DFT results

Q: What does HSE06 ΔSCF give for an Al atom (bonded to 5 O at 1.75 to 2.18 Å; 0.1 Å into the amorphous InGaZnO4 from the interface) in a stack of amorphous Al2O3 film on amorphous InGaZnO4 (remark: atoms' shifts narrowly missed their lab check; one small model of the interface; the frozen core made Al's shifts 12% off in test molecules; the band offset between the layers probably has the wrong sign)?
A: The core-level Al 2p binding-energy shift (relative to the mean line inside the amorphous Al2O3) is -0.97 eV.